Computed values

Crystal & Symmetry & Functional & Bulk modulus B$_{0}$ [GPa] \\
\hline
ordered NiGe$_{0.25}$Si$_{0.75}$ & Pm & PET-OMat-S (machine-learned potential) & 156 \\
AsGaInN & Pmm2 & PET-OMat-S (machine-learned potential) & 80 \\